m-HfO2, La–In defect pair (LaHf–InHf), charge -1, spin 1/2, about C1 symmetry, nucleus: In with 6 O at 2.08 to 2.26 Å, part of the defect, 2.69 Å from the atom with the most spin | DD-PBE0 on HSE06 geometries (remark: this charge is never the stable one; the isotropic part lacks core polarization) | isotropic ¹¹⁵In hyperfine coupling a: -72.3 MHz | axial ¹¹⁵In hyperfine coupling b (A∥ = a + 2b): -2.09 MHz
bixbyite In2O3, Ga–Al defect pair (GaIn–AlIn), charge +1, spin 1/2, on the In site with 6 O at a mean 2.18 Å and the In site with 6 O at a mean 2.19 Å, about C1 symmetry, nucleus: In with 6 O at 2.09 to 2.36 Å, 4.77 Å from the atom with the most spin | DD-PBE0 on HSE06 geometries (remark: the isotropic part lacks core polarization) | isotropic ¹¹⁵In hyperfine coupling a: -44.5 MHz | axial ¹¹⁵In hyperfine coupling b (A∥ = a + 2b): 2.11 MHz
diamond cubic Si (Fd-3m), In–C defect pair (InSi–CSi), charge 0, spin 1/2, about Cs symmetry, nucleus: In with 1 C at 2.31 Å and 3 Si at 2.56 to 2.61 Å, part of the defect, 2.61 Å from the atom with the most spin | DD-PBE0 on HSE06 geometries (remark: the cell is far too small for this state; the isotropic part lacks core polarization) | isotropic ¹¹⁵In hyperfine coupling a: -58.9 MHz | axial ¹¹⁵In hyperfine coupling b (A∥ = a + 2b): 31.7 MHz
zinc-blende InP (F-43m), S on P's site next to a vacancy of In, charge 0, spin 1, about Cs symmetry, nucleus: In with 4 P at 2.54 to 2.57 Å, 2.56 Å from the atom with the most spin, mean of 2 alike | PBEsol on HSE06 geometries (remark: the ground state is unsure; the isotropic part lacks core polarization) | isotropic ¹¹⁵In hyperfine coupling a: -38.8 MHz | axial ¹¹⁵In hyperfine coupling b (A∥ = a + 2b): -0.96 MHz
monoclinic InGaZnO4 (P2/m), Rh at the Ga position (RhGa), Ga and Zn ordered in rows, charge 0, spin 1, about Cs symmetry, nucleus: In with 6 O at 2.16 to 2.24 Å, 3.67 Å from the atom with the most spin | r²SCAN on HSE06 geometries (remark: the isotropic part lacks core polarization) | isotropic ¹¹⁵In hyperfine coupling a: 3.56 MHz | axial ¹¹⁵In hyperfine coupling b (A∥ = a + 2b): 0.50 MHz
diamond-cubic Ge, S–In defect pair (SGe–InGe), at the measured lattice, charge 0, spin 1/2, about C3v symmetry, nucleus: In with 3 Ge at 2.56 Å and 1 S at 2.65 Å, part of the defect, 4.03 Å from the atom with the most spin | r²SCAN on HSE06 geometries (remark: the cell is far too small for this state; sensitive to the k-mesh; rough, as it's sensitive to the k-mesh; the isotropic part lacks core polarization; in a test radical the isotropic part was over 25% off the all-electron value) | isotropic ¹¹⁵In hyperfine coupling a: 38.1 MHz | axial ¹¹⁵In hyperfine coupling b (A∥ = a + 2b): 1.17 MHz
monoclinic Ga2O3, In–Be defect pair (InGa–BeGa), charge +1, spin 1, on the Ga site with 4 O at a mean 1.84 Å and the Ga site with 6 O at a mean 2.00 Å, about C1 symmetry, nucleus: In with 6 O at 2.06 to 2.26 Å, part of the defect, 2.26 Å from the atom with the most spin | DD-PBE0 on HSE06 geometries (remark: the isotropic part lacks core polarization) | isotropic ¹¹⁵In hyperfine coupling a: -37.5 MHz | axial ¹¹⁵In hyperfine coupling b (A∥ = a + 2b): -0.77 MHz